Crystal  System  Theory  Remark  Result
clean W(110) surface  reaction Hf(NMe2)4 → C8H23HfN4* + H* (by C-H scission; Hf(NMe2)4 = tetrakis(dimethylamido)hafnium) at a full inhibitor layer of FC6H4NH2 (bound by FC6H4NH2 → C6H5NF* + ½ H2; 2.7 per nm²), less one molecule per cell,, 1.48 nm² supercell  r2SCAN+rVV10  -  q$_{Bader}$ of the reacting W atom at the transition state 0.20 e; q$_{Bader}$ of the reacting C atom at the transition state 0.08 e; q$_{Bader}$ of the reacting H atom at the transition state -0.08 e
methyl-functionalized amorphous SiO$_{2}$ representing SiOCH (Si-CH$_{3}$ density 2.8 nm⁻², OH density 1.4 nm⁻²) after the surface reaction O-H* + WCl$_{5}$ → O-WCl$_{4}$* + HCl  reaction WCl4* + H2 → WHCl3* + HCl, 1.45 nm² supercell  r2SCAN+rVV10  one patch of a glass that a learned potential made; the reference surface relaxed to a lower form; the slab may have a lower form  q$_{Bader}$ of the reacting W atom at the transition state 2.33 e; q$_{Bader}$ of the reacting Cl atom at the transition state -0.42 e
amorphous WO$_{3}$ slab with a surface OH density of 4.1 per nm², modeling the native oxide on tungsten  reaction MoCl5 → MoCl4* + Cl* at a full inhibitor layer of ethanol (bound by EtOH + OH* → C2H5O* + H2O; 3.4 per nm²), less one molecule per cell,, 1.46 nm² supercell  r2SCAN+rVV10  one patch of a glass that a learned potential made  q$_{Bader}$ of the reacting W atom at the transition state 2.99 e; q$_{Bader}$ of the reacting O atom at the transition state -1.02 e; q$_{Bader}$ of the reacting Mo atom at the transition state 2.21 e; q$_{Bader}$ of the reacting Cl atom at the transition state -0.56 e